Computed values

Crystal, Space group, Case, lab value, Functional, Remark, Result
Ta2MoFe6, "P6_3/mmc, hexagonal", -, -, r2SCAN, -, cell volume per atom 13.3 Å3/atom
Y2BiO5, "P2_1/c, monoclinic", -, -, r2SCAN+rVV10, -, D_calc 6.75 g/cm3; E_hull (compound itself excluded from the hull) 31 meV/atom; energy of cohesion 6.09 eV atom⁻¹
Fe16Al4Ge3O32, P1, -, -, HSE06, -, calculated E_gap 0.97 eV
vanadium mononitride (VN), "P-62m, hexagonal", (20-21) surface plane, -, r2SCAN, -, surface energy σ 2.75 J/m2
TiCo2Be, Fm-3m, "(210) surface, no spin", -, r2SCAN, -, vacuum work function 4.03 eV
LaIrO3, "Pnma, orthorhombic", -, -, HSE06, -, formation enthalpy -2.13 eV atom⁻¹
Co5Al2Te3, "P6_3/mmc, hexagonal", -, -, r2SCAN+rVV10, the magnetic order is undecided, net magnetic moment μ 0.61 μB per atom
chalcopyrite ZnGeSb2, "I-42d, tetragonal", temperature: 300, -, "Boltzmann equation in PET-MAD, on a structure that the potential relaxed and DFT didn't", -, "fractional contribution of the wave-like channel to κph at T = 300 K from the BTE using a machine-learning potential (MLP) 0.78 %; four-phonon scattering fraction for heat-carrying phonons at 300 K (BTE, MLIP) 11.8 %; Λ50 at 300 K (phonon BTE, MLIP) 277.8 nm; BTE-calculated a-axis lattice thermal conductivity κL at T = 300 K using a machine learning potential (MLP) 17.94 W/(m·K); κL along b at 300 K (BTE, MLIP) 17.94 W/(m·K); c-axis phonon thermal conductivity κph at T = 300 K (Boltzmann transport equation, MLFF) 17.23 W/(m·K)"
Nb4Mn6NiBe, "P-3m1, trigonal", -, -, r2SCAN, -, highest magnetic moment on any atom 2.96 Bohr magnetons; saturation magnetization 0.00 T; absolute DOS spin polarization at EF 0.00 %; energy gain of the FM state over the most stable alternative spin configuration -123.1 meV per magnetic atom
LiNdCu2O4, P42/mmc, -, -, r2SCAN, 4f moments left out, highest magnetic moment on any atom 0.55 Bohr magnetons; saturation magnetization 0.00 T; energy gain of the FM state over the most stable alternative spin configuration -51 meV per magnetic atom
Hf2N2S, "Immm, orthorhombic", -, -, QSGW, -, QSGW direct band gap 3.99 eV
V2PdZn, "P4/mmm, tetragonal", "double counting: fixed, bands: pbesol, kelvin: 600", -, "PBEsol+DMFT at 600 K with a fixed double counting, paramagnetic", -, energy gap from paramagnetic DMFT 0.0 eV; DMFT mass enhancement 1/Z 1.42; γ per formula unit (DMFT) 13.0 mJ/(mol K²); largest long-lived local moment along one axis in paramagnetic DMFT 0.48 Bohr magnetons; largest equal-time local moment along one axis in DMFT 2.01 Bohr magnetons
vanadium(II) sulfide (VS), "Pnma, orthorhombic", -, -, "a calculation of the electrons' pair interaction (RPA screening on LDA's bands, with Morel-Anderson retardation)", -, effective Coulomb repulsion μ* at a phonon energy scale of 25 meV 0.14
CaMnFeNbN4, "P-42_1m, tetragonal", (112) surface plane, -, r2SCAN, -, surface energy σ 1.61 J/m2
CoAlB4, "Pbam, orthorhombic", -, -, r2SCAN, -, D_calc 4.39 g/cm3; E_hull (compound itself excluded from the hull) 176 meV/atom; energy of cohesion 5.52 eV atom⁻¹; D(EF) 0.13 per eV per atom
Y3Sc2Al3O12 garnet, -, -, "band gap 6.0 eV (garnet, 298 K)", G0W0 with spin-orbit coupling, -, calculated E_gap 7.05 eV